First-principles data

Q: What does r2SCAN give for AgAu3Hg4S4 [No. 2]?
A: The mean interatomic distance between silver and its 2 nearest neighbouring atoms is 2.380 Å.

Q: What does rev-vdW-DF2 give for AgAuO2 [No. 11]?
A: The mean interatomic distance between silver and its 2 nearest neighbouring atoms is 2.067 Å.

Task: estimate the HSE06 result for silver bismuth tungstate (AgBiW2O8) [No. 12].
Answer: mean interatomic distance between silver and its 2 nearest neighbouring atoms 2.311 Å

Q: What does HSE06 give for Fr3Cu2AgSb2 [No. 12]?
A: The mean interatomic distance between silver and its 2 nearest neighbouring atoms is 2.709 Å and the mean interatomic distance between copper and its 2 nearest neighbouring atoms is 2.527 Å.